Simulation summary

When PtS (space group P42/m) (+2.25% shear strain between [100] and [001]) is calculated with r2SCAN meta-GGA (remark: doubtful), the directionally averaged hole effective mass (harmonic mean) is 0.701 m_0.

When In2Ga3As5 (indium gallium arsenide) (space group Cm, No. 8) is calculated with r2SCAN meta-GGA, the directionally averaged hole effective mass (harmonic mean) is 0.073 m_0.

When Al4As4GaSb (space group Imm2, No. 44) is calculated with PBEsol+D3(BJ), the directionally averaged hole effective mass (harmonic mean) is 0.302 m_0.

We ran mBJ on SrZn2O3 (space group Immm) and found that its directionally averaged hole effective mass (harmonic mean) is 1.270 m_0.

We ran r2SCAN meta-GGA on Ca3SnF2 (calcium tin fluoride) (space group Cmcm, No. 63) (at 1 gigapascals) (remark: doubtful) and found that its directionally averaged hole effective mass (harmonic mean) is 0.572 m_0.

When Mg3N2 (space group P-3m1) (-3% biaxial strain in the (11-20) plane) is calculated with BLYP, the directionally averaged hole effective mass (harmonic mean) is 0.464 m_0, the strain-induced change in total energy is 13.02 meV per atom and the average in-plane stress (σ_xx + σ_yy)/2 (tensile > 0) is -6.018 GPa.

When RuAgF6 (ruthenium silver fluoride) (space group P-31c, No. 163) is calculated with HSE06 hybrid DFT (remark: doubtful), the directionally averaged hole effective mass (harmonic mean) is 3.098 m_0.

Experiment gives unstrained CSi (α, hexagonal, P63mc) a hole mass of 1 m_e. When 8H-CSi (space group P63mc, No. 186) (-0.8% biaxial strain parallel to (11-20)) is calculated with GFN1-xTB (tight binding), the directionally averaged hole effective mass (harmonic mean) is 0.919 m_0, the strain-induced change in total energy is 2.061 meV per atom and the average in-plane stress (σ_xx + σ_yy)/2 (tensile > 0) is -3.686 GPa.

We ran r2SCAN meta-GGA on BaLaNO (space group R3m, No. 160) (-1.6% biaxial strain parallel to (0001)) and found that its directionally averaged hole effective mass (harmonic mean) is 1.076 m_0, its strain-induced change in total energy is 6.408 meV per atom and its average in-plane stress (σ_xx + σ_yy)/2 (tensile > 0) is -3.110 GPa.

We ran rVV10 on Br8C10N2 (space group P21/c, No. 14) (at 2 gigapascals) (remark: doubtful) and found that its directionally averaged hole effective mass (harmonic mean) is 2.341 m_0.

We ran mBJ on Li5HF4 (space group R-3m) and found that its directionally averaged hole effective mass (harmonic mean) is 2.872 m_0.

We ran r²SCAN+D3(BJ) on P2OS2 (space group C2/m) and found that its directionally averaged hole effective mass (harmonic mean) is 0.950 m_0.